| Formula | Space group | Case | Method | Defect's donor level, below the conduction-band bottom [eV] | Defect's acceptor level, above the valence-band top [eV] | Defect's deepest level, from the nearer band edge [eV] | Formation energy of interstitial H⁺ at the valence-band top [eV] |
|---|---|---|---|---|---|---|---|
| Sc2SnSe4 | Pnma | interstitial H | r²SCAN+rVV10, against HSE06's band edges | 0.43 | 1.06 | 0.43 | 0.52 |